We ran PBE0 on trigonal Ga₃InSe₄ in No. 156 and found that its calculated smallest direct gap is 2.053 eV.
We ran GGA-PBE on Pb4Nb2O9 in P-3m1 (at 8 GPa) and found that its calculated smallest direct gap is 2.205 eV.